According to DFT (PBEsol), Rb2AgCl (Cmcm) (on the lattice of Cs2AgCl) has a calculated band gap of 0.00 eV.
At the r²SCAN-L level, PdNi6 (R-3m) shows a calculated band gap of 0.00 eV.
At the vdW-DF-cx level, N3 O6 Tl1 Zn1 (#146) (with the lattice vectors of CdTlN3O6) shows a calculated band gap of 2.19 eV.
According to HSEsol, Al5 Ti1 Zn2 (#12) ((010) in-plane biaxial strain of -1%) has a calculated band gap of 0.00 eV.
At the GW (G0W0@LDA) level, Al1 As1 In1 P1 (#25) shows a calculated band gap of 1.50 eV.
According to DD-PBE0, C5H4O3 (P21/c) (at 6 GPa) has a calculated band gap of 5.60 eV.
At the TASK level, CAuClSe (Cmcm) shows a calculated band gap of 2.84 eV.
At the HSE06 hybrid DFT level, Cu3 Ni2 Ru1 (#6) ((010) in-plane biaxial strain of -1%) shows a calculated band gap of 0.00 eV.